Calculated properties

Crystal, System, Functional, Length of the breaking Co–C bond [Å], Mayer bond order of the breaking Co–C bond, Length of the breaking Si–I bond [Å], Mayer bond order of the breaking Si–I bond, d(Co–I) of the forming bond [Å], Mayer bond order of the forming Co-I bond
first-order saddle point on the gas-phase ligand-exchange pathway from Co(CH2CHCH2)(CO)3 + SiH2I2 to CoI(CO)3 + SiH2ICH2CHCH2, on the singlet surface, ωB97X-D3(BJ), 2.25, 0.80, 2.78, 0.64, 3.41, 0.19